DFT results

amorphous multicomponent oxide with In, Ga and Zn cations in a mole ratio of 1:3:6, Zn atom (bonded to 4 O at 1.92 to 2.05 Å), defect-free, quenched sample 2
functional: r2SCAN with semicore states
remark: such values missed their lab check; a learned potential made the glass
⁶⁷Zn NQCC (C_Q): 17.0 MHz

amorphous Ga-Zn oxide (Ga:Zn = 1:5), Zn atom (bonded to 4 O at 1.95 to 2.12 Å), defect-free, quenched sample 2
functional: r2SCAN with semicore states
remark: such values missed their lab check; a learned potential made the glass
⁶⁷Zn NQCC (C_Q): -20.5 MHz

amorphous InGaZnO₄ cooled from the melt at 270 K/ps, Zn atom (bonded to 4 O; 2.55 Å from the defect) at an O vacancy holding one H (charge -1; as H on metal; the missing O was bonded to 1 In, 1 Ga and 2 Zn; nearest metals Ga at 1.9 Å, Zn at 2.1 Å, In at 2.3 Å, Ga at 2.4 Å and Zn at 2.5 Å)
functional: LAK on r2SCAN geometries
remark: such values missed their lab check; a learned potential made the glass; metals trap two of the electrons, and in HSE06 such forms are almost never as stable as charge +1; the sign means little, as η is near 1
⁶⁷Zn NQCC (C_Q): 46.3 MHz

amorphous In-Ga-Zn oxide (In:Ga:Zn = 1:1:2), Zn atom (bonded to 4 O; 2.59 Å from the defect) at interstitial H (charge +1; as a hydroxyl; nearest metals Zn at 2.3 Å, In at 2.5 Å, Zn at 2.6 Å, In at 2.7 Å and Zn at 3.2 Å)
functional: r²SCAN
remark: such values missed their lab check; a learned potential made the glass; the sign means little, as η is near 1
⁶⁷Zn NQCC (C_Q): 20.3 MHz
quadrupolar asymmetry parameter ηQ: 0.97

amorphous In-Ga-Zn oxide (In:Ga:Zn = 2:2:1), Zn atom (bonded to 5 O; 3.03 Å from the defect) at interstitial H (charge +1; as a hydroxyl; nearest metals Ga at 2.3 Å, Ga at 2.5 Å, Ga at 2.5 Å, In at 2.6 Å and Zn at 3.0 Å)
functional: r²SCAN
remark: such values missed their lab check; a learned potential made the glass
⁶⁷Zn NQCC (C_Q): 12.6 MHz
quadrupolar asymmetry parameter ηQ: 0.81

amorphous multicomponent oxide with In, Ga and Zn cations in a mole ratio of 1:4:1, Zn atom (bonded to 4 O at 1.91 to 2.03 Å), defect-free, quenched sample 1
functional: LAK on r2SCAN geometries
remark: such values missed their lab check; a learned potential made the glass
⁶⁷Zn NQCC (C_Q): 26.5 MHz

amorphous multicomponent oxide with In, Ga and Zn cations in a mole ratio of 2:1:1, Zn atom (bonded to 4 O at 1.88 to 2.02 Å), defect-free, quenched sample 3
functional: LAK on r2SCAN geometries
remark: such values missed their lab check; a learned potential made the glass
⁶⁷Zn NQCC (C_Q): 21.7 MHz

amorphous Ga-Zn-O with Ga:Zn = 1:1, Zn atom (neighbours O at 1.95, 1.96 and 2.15 Å; H at 1.64 Å; nearest metal Ga at 2.81 Å; 1.64 Å from the defect) at an O vacancy holding one H (charge -1; as H on metal; the missing O was bonded to 2 Ga and 2 Zn; nearest metals Ga at 1.5 Å, Ga at 1.6 Å, Zn at 1.9 Å, Zn at 2.4 Å and Zn at 2.9 Å)
functional: r²SCAN
remark: such values missed their lab check; a learned potential made the glass; metals trap two of the electrons, and in HSE06 such forms are almost never as stable as charge +1
⁶⁷Zn NQCC (C_Q): 21.7 MHz
quadrupolar asymmetry parameter ηQ: 0.11

amorphous Ga-Zn-O with Ga:Zn = 2:1, Zn atom (bonded to 4 O; 3.86 Å from the defect) at interstitial H (charge -1; as H on metal; nearest metals Ga at 1.6 Å, Ga at 2.1 Å, Ga at 2.9 Å, Zn at 3.1 Å and Zn at 3.2 Å)
functional: r²SCAN
remark: such values missed their lab check; a learned potential made the glass; usually not the lowest form at this charge; includes a lasting rearrangement of the glass
⁶⁷Zn NQCC (C_Q): -31.0 MHz
quadrupolar asymmetry parameter ηQ: 0.54

amorphous In-Zn-O with In:Zn = 1:2, Zn atom (bonded to 4 O; 2.44 Å from the defect) at an O vacancy holding two H (charge +2; as one H on metal and a hydroxyl; the missing O was bonded to 2 In and 2 Zn; nearest metals Zn at 2.0 Å, In at 2.1 Å, In at 2.6 Å, Zn at 3.0 Å and Zn at 3.0 Å)
functional: r²SCAN
remark: such values missed their lab check; a learned potential made the glass
⁶⁷Zn NQCC (C_Q): 20.7 MHz
quadrupolar asymmetry parameter ηQ: 0.67

amorphous In-Zn oxide (In:Zn = 1:3), Zn atom (bonded to 4 O; 3.83 Å from the defect) at an O vacancy (charge 0; the missing O was bonded to 1 In and 3 Zn; nearest metals Zn at 1.6 Å, Zn at 1.8 Å, In at 1.9 Å, Zn at 3.1 Å and Zn at 3.2 Å)
functional: HSE06 on r2SCAN geometries
remark: such values missed their lab check; a learned potential made the glass; it may ionize in a larger cell; the sign means little, as η is near 1
⁶⁷Zn NQCC (C_Q): 27.3 MHz

amorphous In-Ga-Zn oxide (In:Ga:Zn = 4:2:3), Zn atom (bonded to 4 O; 3.08 Å from the defect) at interstitial H (charge -1; as H on metal; nearest metals Zn at 1.8 Å, In at 1.9 Å, Zn at 3.0 Å, Zn at 3.1 Å and In at 3.2 Å)
functional: HSE06 on r2SCAN geometries
remark: such values missed their lab check; a learned potential made the glass; usually not the lowest form at this charge
⁶⁷Zn NQCC (C_Q): -13.9 MHz

amorphous multicomponent oxide with In, Ga and Zn cations in a mole ratio of 3:1:1, Zn atom (bonded to 4 O; 3.78 Å from the defect) at an O vacancy holding two H (charge +2; as one H on metal and a hydroxyl; the missing O was bonded to 3 In and 1 Ga; nearest metals Ga at 1.7 Å, In at 2.3 Å, In at 2.6 Å, In at 2.9 Å and In at 3.3 Å)
functional: r²SCAN
remark: such values missed their lab check; a learned potential made the glass
⁶⁷Zn NQCC (C_Q): -29.8 MHz
quadrupolar asymmetry parameter ηQ: 0.69

amorphous multicomponent oxide with In, Ga and Zn cations in a mole ratio of 5:1:6, Zn atom (bonded to 4 O; to 5 O without the defect; 2.58 Å from the defect) at an O vacancy (charge 0; the missing O was bonded to 1 In and 3 Zn; nearest metals In at 1.5 Å, Zn at 1.8 Å, Zn at 1.9 Å, Zn at 2.6 Å and Zn at 3.0 Å)
functional: HSE06 on r2SCAN geometries
remark: such values missed their lab check; a learned potential made the glass
⁶⁷Zn NQCC (C_Q): 10.9 MHz

amorphous multicomponent oxide with In, Ga and Zn cations in a mole ratio of 1:1:4, Zn atom (bonded to 4 O; 2.43 Å from the defect) at interstitial H (charge -1; as H on metal; nearest metals Zn at 1.7 Å, Zn at 1.8 Å, Zn at 2.4 Å, Zn at 2.6 Å and Zn at 2.6 Å)
functional: LAK on r2SCAN geometries
remark: such values missed their lab check; a learned potential made the glass; usually not the lowest form at this charge; the sign means little, as η is near 1
⁶⁷Zn NQCC (C_Q): 15.9 MHz

amorphous multicomponent oxide with In, Ga and Zn cations in a mole ratio of 1:2:1, Zn atom (neighbours O at 1.91, 1.95 and 2.00 Å; H at 1.70 Å; nearest metal Ga at 2.85 Å; 1.7 Å from the defect) at an O vacancy holding one H (charge +1; as H on metal; the missing O was bonded to 1 Ga and 3 Zn; nearest metals Zn at 1.7 Å, Zn at 1.9 Å, Zn at 2.1 Å, Ga at 2.7 Å and In at 3.5 Å)
functional: HSE06 on r2SCAN geometries
remark: such values missed their lab check; a learned potential made the glass
⁶⁷Zn NQCC (C_Q): 19.5 MHz
quadrupolar asymmetry parameter ηQ: 0.87

amorphous Ga-Zn-O with Ga:Zn = 1:2, Zn atom (bonded to 4 O; 2.95 Å from the defect) at interstitial H (charge -1; as a hydroxyl; nearest metals Ga at 2.3 Å, Zn at 2.4 Å, Ga at 2.7 Å, Ga at 2.8 Å and Zn at 2.9 Å)
functional: r²SCAN
remark: such values missed their lab check; a learned potential made the glass; metals trap two of the electrons, and in HSE06 such forms are almost never as stable as charge +1
⁶⁷Zn NQCC (C_Q): -18.5 MHz
quadrupolar asymmetry parameter ηQ: 0.62

amorphous In-Ga-Zn oxide (In:Ga:Zn = 4:1:1), Zn atom (bonded to 5 O at 1.92 to 2.16 Å), defect-free, quenched sample 2
functional: r²SCAN
remark: such values missed their lab check; a learned potential made the glass
⁶⁷Zn NQCC (C_Q): -19.0 MHz
quadrupolar asymmetry parameter ηQ: 0.76

amorphous In-Zn-O with In:Zn = 1:1, Zn atom (bonded to 4 O at 1.95 to 2.05 Å), defect-free, quenched sample 2
functional: r²SCAN
remark: such values missed their lab check; a learned potential made the glass
⁶⁷Zn NQCC (C_Q): 26.6 MHz
quadrupolar asymmetry parameter ηQ: 0.47

amorphous In-Zn-O with In:Zn = 2:1, Zn atom (bonded to 4 O; 3.43 Å from the defect) at an O vacancy holding one H (charge +1; as H on metal; the missing O was bonded to 2 In and 2 Zn; nearest metals In at 2.1 Å, Zn at 2.2 Å, Zn at 2.6 Å, In at 2.6 Å and Zn at 3.3 Å)
functional: HSE06 on r2SCAN geometries
remark: such values missed their lab check; a learned potential made the glass
⁶⁷Zn NQCC (C_Q): -26.2 MHz

amorphous multicomponent oxide with In, Ga and Zn cations in a mole ratio of 1:3:2, Zn atom (bonded to 4 O and 1 H; to 5 O without the defect; 1.85 Å from the defect) at an O vacancy holding one H (charge -1; as H on metal; the missing O was bonded to 3 Ga and 1 Zn; nearest metals Ga at 2.0 Å, Ga at 2.2 Å, Ga at 2.4 Å, Zn at 2.4 Å and Ga at 3.0 Å)
functional: LAK on r2SCAN geometries
remark: such values missed their lab check; a learned potential made the glass; it may ionize in a larger cell; metals trap two of the electrons, and in HSE06 such forms are almost never as stable as charge +1; includes a lasting rearrangement of the glass
⁶⁷Zn NQCC (C_Q): 23.8 MHz

amorphous In-Zn-O with In:Zn = 1:5, Zn atom (with a share of the trapped electrons; neighbours O at 1.98, 2.00 and 2.13 Å; nearest metal Zn at 2.56 Å; 1.74 Å from the defect) at an O vacancy (charge 0; the missing O was bonded to 4 Zn; nearest metals Zn at 1.7 Å, Zn at 1.9 Å, Zn at 2.1 Å, Zn at 2.8 Å and Zn at 2.9 Å)
functional: LAK on r2SCAN geometries
remark: such values missed their lab check; a learned potential made the glass; it may ionize in a larger cell
⁶⁷Zn NQCC (C_Q): 10.9 MHz
quadrupolar asymmetry parameter ηQ: 0.13

amorphous multicomponent oxide with In, Ga and Zn cations in a mole ratio of 5:1:3, Zn atom (with a share of the trapped electrons; neighbours O at 1.97, 2.02 and 2.04 Å; nearest metal Zn at 2.51 Å; 1.67 Å from the defect) at an O vacancy (charge 0; the missing O was bonded to 2 In and 2 Zn; nearest metals Zn at 1.7 Å, Zn at 1.8 Å, In at 2.4 Å, In at 2.7 Å and Zn at 2.7 Å)
functional: r²SCAN
remark: such values missed their lab check; a learned potential made the glass
⁶⁷Zn NQCC (C_Q): -10.4 MHz
quadrupolar asymmetry parameter ηQ: 0.17

amorphous multicomponent oxide with In, Ga and Zn cations in a mole ratio of 3:2:1, Zn atom (bonded to 4 O; 2.67 Å from the defect) at interstitial H (charge -1; as H on metal; nearest metals In at 1.9 Å, In at 1.9 Å, Zn at 2.7 Å, In at 3.2 Å and In at 3.3 Å)
functional: r²SCAN
remark: such values missed their lab check; a learned potential made the glass; usually not the lowest form at this charge
⁶⁷Zn NQCC (C_Q): 21.8 MHz
quadrupolar asymmetry parameter ηQ: 0.37

amorphous multicomponent oxide with In, Ga and Zn cations in a mole ratio of 2:3:1, Zn atom (with a share of the trapped electrons; neighbours O at 2.01, 2.03 and 2.05 Å; nearest metal In at 2.70 Å; 3.5 Å from the defect) at interstitial H (charge -1; as a hydroxyl; nearest metals Ga at 2.3 Å, Ga at 2.4 Å, Ga at 2.5 Å, In at 2.5 Å and In at 2.8 Å)
functional: HSE06 on r2SCAN geometries
remark: such values missed their lab check; a learned potential made the glass; it may ionize in a larger cell; metals trap two of the electrons, and in HSE06 such forms are almost never as stable as charge +1
⁶⁷Zn NQCC (C_Q): 13.2 MHz
quadrupolar asymmetry parameter ηQ: 0.15

amorphous In-Ga-Zn oxide (In:Ga:Zn = 2:1:3), Zn atom (bonded to 4 O; 3.63 Å from the defect) at an O vacancy (charge 0; the missing O was bonded to 2 In, 1 Ga and 1 Zn; nearest metals In at 1.9 Å, In at 2.2 Å, Ga at 2.4 Å, Zn at 3.0 Å and Zn at 3.4 Å)
functional: r²SCAN
remark: such values missed their lab check; a learned potential made the glass; includes a lasting rearrangement of the glass; the sign means little, as η is near 1
⁶⁷Zn NQCC (C_Q): 12.8 MHz
quadrupolar asymmetry parameter ηQ: 0.90

amorphous In-Zn-O with In:Zn = 5:1, Zn atom (bonded to 4 O at 1.86 to 2.05 Å), defect-free, quenched sample 2
functional: HSE06 on r2SCAN geometries
remark: such values missed their lab check; a learned potential made the glass
⁶⁷Zn NQCC (C_Q): 29.4 MHz

amorphous multicomponent oxide with In, Ga and Zn cations in a mole ratio of 2:1:2, Zn atom (bonded to 4 O at 1.92 to 2.05 Å), defect-free, quenched sample 1
functional: r2SCAN with semicore states
remark: such values missed their lab check; a learned potential made the glass
⁶⁷Zn NQCC (C_Q): 20.2 MHz